First-principles data

rev-vdW-DF2 run on diamond(111), with one H on each top C atom, band of the C-H stretch of CH bonded to three C (5 modes per cell) at the reacting site before the step C-H* + MoO2Cl2 → C-MoO2Cl* + HCl, 0.9 nm² cell (remark: not checked against measurements) finished: per-cell infrared absorption intensity for light polarized normal to the surface = 65 km/mol
transition-state theory on rev-vdW-DF2//r²SCAN+rVV10 run on clean TiN(100) surface, reaction Mo(PhEt)2 → Mo(PhEt)* + PhEt* (Mo(PhEt)2 = bis(ethylbenzene)molybdenum) at a full inhibitor layer of acetic acid (bound by AcOH → C2H3O2* + ½ H2; 5.6 per nm²), 1.78 nm² cell, gas at 10 Pa (remark: not checked against measurements; from a constrained structure, not a true saddle; its electronic state is in doubt; the final products' energy is unknown; with estimated vibrations) finished: base-10 logarithm of the per-site net rate in s⁻¹ at 150 °C, assuming no competing reactions = -81.9, base-10 logarithm of the per-site net rate in s⁻¹ at 250 °C, assuming no competing reactions = -66.6, base-10 logarithm of the per-site net rate in s⁻¹ at 350 °C, assuming no competing reactions = -56.2
hybrid DFT (HSE06) run on α-Si3N4, boron interstitial (remark: a lower state may be missing; this method missed its lab check) finished: most positive stable charge = 3 e, lowest stable defect charge state = -3 e
vdW-DF2 run on SiMe2(NMe2)2 adsorbed on bare β-Mo2N(001), coverage 0.69 per nm², intact (remark: the surface is metastable, as it has a lower form) finished: d_min(N_ads-Mo_surf) = 2.54 Å
hybrid DFT (HSE06) run on diamond-cubic Ge in Fd-3m, Sn on Ge's site next to a vacancy of Ge, net spin 1 μB at charge -1 and 0 μB at charge -2 (remark: it has rearranged away from the named sites; depends on the cell's size; from an extrapolated curve; such barriers missed their lab check, and real ones can be far lower) finished: ΔEb for electron capture, q = -1 (classical, from potential energy curves along the configuration coordinate) = 1.44 eV
optB88-vdW//rev-vdW-DF2 run on SiCl3I on Si-terminated CoSi2(111) (remark: the same calculation in rev-vdW-DF2 missed its lab check on binding energies) finished: ΔG of adsorption at 200 °C and a pressure of 10 Pa, harmonic adsorbate model = 0.68 eV, ΔG of adsorption at 300 °C and a pressure of 10 Pa, harmonic adsorbate model = 0.93 eV, ΔG of adsorption at 400 °C and a pressure of 10 Pa, harmonic adsorbate model = 1.18 eV
LAK on r²SCAN geometries run on 3C-SiC (F-43m) with Sb on 1.56% of the C sites (7.6×10²⁰ cm⁻³), periodic array of neutral dopants, at the undoped r2SCAN lattice, no spin-orbit coupling (remark: not checked against measurements) finished: relative band velocity at EF (doped/undoped, with the dopant-array band-folding correction) = 1.01, unfolded spectral weight at the Fermi level = 79 %, antimony admixture in the band at the Fermi energy = 3.8 %, host band weight on the substitution site before doping (at the Fermi surface) = 0.4 %
PBEsol ΔSCF on r²SCAN+rVV10 geometries run on HfO2(-111) (monoclinic, hydroxylated, 2.3 terminal OH nm⁻² + 2.3 bridging OH nm⁻²), B atom (in B2H6; bonded to 4 H) of reacted B2H6 (rearranged), coverage 0.76 per nm² (remark: not checked against measurements; other products may be lower) finished: B 1s binding energy minus that of B bonded to 4 H and B in gaseous B2H6 = -3.02 eV